{"formula": "Fe1 Te4 Ti2", "sg": "C2/m, #12", "xc": "DFT-PBEsol", "density ρ [g/cm3]": 7.456, "average nearest-neighbor distance [Å]": 2.606, "unit-cell edge length a [Å]": 13.70, "cell parameter along the b axis [Å]": 3.781, "lattice parameter c [Å]": 6.385, "lattice parameter β (conventional cell) [degrees]": 116.9}
{"formula": "In1 Nb2 Rh2 Sb1", "sg": "I-42d, #122", "xc": "hybrid DFT (HSE06)", "calculated direct band gap [eV]": 0.859, "GH [GPa]": 71.99, "aggregate Young's modulus Y (VRH) [GPa]": 189.9, "second-order elastic constant C11 [GPa]": 267.5, "second-order elastic constant C12 [GPa]": 128.0, "second-order elastic constant C13 [GPa]": 129.2}
{"formula": "C1 Hf2 Pd1", "sg": "Cmcm, #63", "xc": "DFT-PBEsol", "density of states within about 0.2 eV of the Fermi energy [states/eV per atom]": 0.561}
{"formula": "As2 Bi1 Lu6 Sb3", "sg": "C2/m, #12", "xc": "DFT (r2SCAN)", "average Lu-site bond length (6 nearest neighbors) [Å]": 2.989}